Simulation summary

formula  space group  system  functional  remark  isotropic component of the aluminum-27 hyperfine interaction [MHz]  axial part b of the aluminum-27 hyperfine interaction (A∥ = A_iso + 2b) [MHz]
alpha-aluminum oxide  -  (C_O + F_O) complex, charge +1, spin 1, about C1 symmetry, nucleus: Al with 5 O at 1.85 to 1.99 Å and 1 C at 1.97 Å, 1.97 Å from the atom with the most spin  PBEsol on HSE06 geometries  the ground state is unsure; the isotropic part lacks core polarization  10.8  3.95
wurtzite AlN  P63mc  Hf on Al's site next to S on N's site, charge 0, spin 1, about C3v symmetry, nucleus: Al with 3 N at 1.85 to 1.87 Å and 1 S at 2.19 Å, 3.76 Å from the atom with the most spin, mean of 3 alike  DFT-HSE06  the isotropic part lacks core polarization  25.2  1.96